gaseous GeI, name: iodogermylidyne radical / binary-encounter-Bethe (BEB) theory on G0W0 levels//ωB97X-D3(BJ) (remark: this method missed its lab check) / peak value of the total electron ionisation cross-section Q_ion: 10.3 Å²
gaseous P(NMe2)2, name: bis(dimethylamido)phosphorus / binary-encounter-Bethe (BEB) theory on Hartree-Fock orbitals with an ωB97M-V threshold (remark: this method missed its lab check) / peak value of the total electron ionisation cross-section Q_ion: 19.0 Å²
gaseous C5Me5, name: pentamethylcyclopentadienyl radical / binary-encounter-Bethe (BEB) theory on G0W0 levels//ωB97X-D3(BJ) (remark: this method missed its lab check) / peak value of the total electron ionisation cross-section Q_ion: 27.4 Å²
gaseous Hf(EtCp)(NMe2), name: (dimethylamido)(ethylcyclopentadienyl)hafnium / binary-encounter-Bethe (BEB) theory on G0W0 levels//ωB97X-D3(BJ) (remark: not checked against measurements; spin-contaminated) / peak value of the total electron ionisation cross-section Q_ion: 33.6 Å² / electron kinetic energy at the ionisation cross-section peak (E_peak): 67 eV
gaseous SiMe2(CF3), name: dimethyl(trifluoromethyl)silicon / binary-encounter-Bethe (BEB) theory on G0W0 levels//ωB97X-D3(BJ) (remark: this method missed its lab check) / peak value of the total electron ionisation cross-section Q_ion: 14.1 Å²
gaseous WOF4(OMe2), name: (dimethyl ether)tetrafluorooxotungsten / binary-encounter-Bethe (BEB) theory on G0W0 levels//ωB97X-D3(BJ) (remark: not checked against measurements) / peak value of the total electron ionisation cross-section Q_ion: 17.4 Å² / electron kinetic energy at the ionisation cross-section peak (E_peak): 100 eV
gaseous TeOF, name: fluorooxotellurium / binary-encounter-Bethe (BEB) theory on Hartree-Fock orbitals with an ωB97M-V threshold (remark: this method missed its lab check) / peak value of the total electron ionisation cross-section Q_ion: 6.14 Å²
gaseous Mo(OAc)3, name: tris(acetato)molybdenum / binary-encounter-Bethe (BEB) theory on G0W0 levels//ωB97X-D3(BJ) (remark: not checked against measurements) / peak value of the total electron ionisation cross-section Q_ion: 29.0 Å² / electron kinetic energy at the ionisation cross-section peak (E_peak): 86 eV
gaseous Re(NH2), name: amidorhenium / binary-encounter-Bethe (BEB) theory on G0W0 levels//ωB97X-D3(BJ) (remark: not checked against measurements) / peak value of the total electron ionisation cross-section Q_ion: 10.4 Å² / electron kinetic energy at the ionisation cross-section peak (E_peak): 62 eV
gaseous LaH(OMe)2, name: hydridodimethoxolanthanum / binary-encounter-Bethe (BEB) theory on G0W0 levels//ωB97X-D3(BJ) (remark: not checked against measurements) / peak value of the total electron ionisation cross-section Q_ion: 16.9 Å² / electron kinetic energy at the ionisation cross-section peak (E_peak): 74 eV
gaseous SiI2, name: diiodosilylene / binary-encounter-Bethe (BEB) theory on Hartree-Fock orbitals with an ωB97M-V threshold (remark: this method missed its lab check) / peak value of the total electron ionisation cross-section Q_ion: 14.1 Å²
gaseous Ti(NH2)(NMe2), name: amido(dimethylamido)titanium / binary-encounter-Bethe (BEB) theory on G0W0 levels//ωB97X-D3(BJ) (remark: not checked against measurements; a structure keeps a stray imaginary mode) / peak value of the total electron ionisation cross-section Q_ion: 16.8 Å² / electron kinetic energy at the ionisation cross-section peak (E_peak): 72 eV
gaseous Zn(NHMe)2, name: bis(methylamido)zinc / binary-encounter-Bethe (BEB) theory on Hartree-Fock orbitals with an ωB97M-V threshold (remark: this method missed its lab check) / peak value of the total electron ionisation cross-section Q_ion: 13.7 Å²
gaseous HfCl3(NC4H8), name: trichloro(pyrrolidino)hafnium / binary-encounter-Bethe (BEB) theory on G0W0 levels//ωB97X-D3(BJ) (remark: not checked against measurements) / peak value of the total electron ionisation cross-section Q_ion: 27.2 Å² / electron kinetic energy at the ionisation cross-section peak (E_peak): 72 eV
gaseous RhO(OH)2, name: dihydroxooxorhodium / binary-encounter-Bethe (BEB) theory on G0W0 levels//ωB97X-D3(BJ) (remark: not checked against measurements) / peak value of the total electron ionisation cross-section Q_ion: 11.0 Å² / electron kinetic energy at the ionisation cross-section peak (E_peak): 92 eV
gaseous PF5, name: phosphorus pentafluoride / binary-encounter-Bethe (BEB) theory on Hartree-Fock orbitals with an ωB97M-V threshold (remark: this method missed its lab check; its ionization threshold is unsure) / peak value of the total electron ionisation cross-section Q_ion: 6.78 Å²